| Crystal | System | Method | Remark | Interfacial Hf–Mo contact density (Hf in the film, Mo in the electrode) [per nm²] | Shortest Hf(film)–Mo(electrode) distance [Å] | Interatomic distance averaged over Hf(film)···Mo(electrode) contacts [Å] |
|---|---|---|---|---|---|---|
| (001)-oriented polar orthorhombic Hf0.5Zr0.5O2 (space group Pca2_1) between short-circuited (110)-oriented molybdenum electrodes | 8 cation planes thick, ordered alloy, bcc Mo strained to fit the film, abrupt single-domain model, polarization counted from cubic fluorite, with 1/6 O removed for each outermost cation at its top interface, polarized toward the top interface, at the interface that the polarization points toward | r2SCAN+rVV10 | not checked against measurements; the film reconstructed here | 15.1 | 2.78 | 3.29 |